ScCu4Zn4 [I4/mmm]; r2SCAN; orbital-resolved DOS at EF for Sc 3d (eV⁻¹ per Sc atom) 1.04; orbital-resolved DOS at EF for Cu 3d (eV⁻¹ per Cu atom) 0.083; orbital-resolved DOS at EF for Zn 3d (eV⁻¹ per Zn atom) 0.009
Sc2WMoC3 [Cm, #8]; r2SCAN; 46 component of the elastic stiffness tensor in Voigt notation -10.1 GPa
SrCaMg [P4/nmm]; r2SCAN; Drude plasma frequency 3.54 eV; rms electron group velocity at EF 4.34 ×10⁵ m/s; ρ·λ 18.1 ×10⁻¹⁶ Ω m²; smallest principal plasma frequency 2.68 eV; largest intraband plasma frequency 3.90 eV; ρ × λ (best axis) 15.1 ×10⁻¹⁶ Ω m²
TaNb6Rh2 [C2/m, #12]; r2SCAN; heat of formation -0.2 eV per atom
NaMg3Al6Si6O18(BO3)3(OH)4 [R3m]; HSE06; calculated energy gap 6.8 eV
bismuth niobate [C2/c, #15]; r2SCAN shifted to the HSE06 gap; direct absorption edge (α = 1 μm⁻¹) 3.76 eV; calculated onset–gap separation (E_onset − E_gap) 0.24 eV; direct absorption edge (α = 10 μm⁻¹) 4.28 eV; α_direct at λ = 589 nm 0.00 per μm; theoretical maximum power conversion efficiency of a 0.5 μm thick solar cell from direct absorption 0.3 %
CaMg3Au4 [P4/mmm, #123]; r2SCAN; 11 component of the elastic stiffness tensor in Voigt notation 126 GPa; 12 component of the elastic stiffness tensor in Voigt notation 39.9 GPa; 13 component of the elastic stiffness tensor in Voigt notation 64.7 GPa; 33 component of the elastic stiffness tensor in Voigt notation 110 GPa; 44 component of the elastic stiffness tensor in Voigt notation 33.3 GPa; 66 component of the elastic stiffness tensor in Voigt notation 17.2 GPa
Hf2Zn3Ga [Pmm2]; r2SCAN; unscreened free-carrier plasma energy ħω_p 4.00 eV; lowest of the three principal unscreened plasma energies 3.48 eV; ħω of the lowest plasmon 15.92 eV; percentage of solar radiation absorbed by an opaque slab 48 %; visible light transmittance of a 10 nm film 28 %; width of the hyperbolic frequency range 0.00 eV
Sc11Ir4Sn9 [Cmmm, #65]; r2SCAN; electron occupation of the 3d subshell per scandium atom 1.9; Sc 3d-band center vs. EF (occupied states) -2.27 eV; electron occupation of the 5d subshell per iridium atom 8.1; Ir 5d-band center vs. EF (occupied states) -2.96 eV; electron occupation of the 5s subshell per tin atom 1.4; Sn 5s-band center vs. EF (occupied states) -8.04 eV
Co2TiGa [P4/mmm]; r2SCAN; Ti quadrupolar coupling constant CQ (absolute value) 4.80 MHz; highest ν_NQR(Ti) 1.03 MHz; electric field gradient Vzz at Ga 5.70 ×10²¹ V/m²; Ga-site field-gradient asymmetry parameter 0.00; Ga quadrupolar coupling constant CQ (absolute value) 23.6 MHz; highest ν_NQR(Ga) 11.8 MHz
K3CeNp2Se6 [C2/m, #12]; r2SCAN+rVV10; CBM effective mass 0.86 m₀
Zr3CNS [P-3m1]; r2SCAN; average volume per atom 14 Å^3/atom
InCr2F6 [C2, #5]; r2SCAN+U; electron occupation of the 2p subshell per fluorine atom 5.6; VBM-referenced center of mass of the occupied F 2p partial DOS -6.04 eV
ThRu [Cmcm]; r2SCAN; absorption cross section per unit volume of a small sphere in water from 400 to 700 nm 9.8 μm²/μm³; absorption cross section per unit volume of a small sphere in water from 700 to 1350 nm 3.3 μm²/μm³
C8H12O4S [P2_1, #4]; r2SCAN+rVV10; heat of formation -0.4 eV per atom
Ra2NpS4 [Pbam, #55]; r2SCAN+rVV10; magnetic moment 0.4 μ_B/atom